Calculated properties

- rutile-type silicon(IV) oxide(100) slab, film 4.2 angstroms in thickness: r2SCAN+rVV10 (remark: doubtful: it includes the strain energy of another functional's geometry) surface energy σ 1.60 J m-2; vs expt.: SiO2 (amorphous): mean surface energy = 0.259 J/m² (296 K, surface enthalpy, dried precipitated silica gel, heat of solution calorimetry)
- H-lanthanum orthoborate(010) slab, film 5.1 angstroms in thickness: LDA VBM depth below vacuum 6.74 eV